DFT results

When monoclinic Ca6Si2O (P2_1/c) is calculated with r2SCAN+rVV10, the net spin moment is 0.00 Bohr magnetons per atom.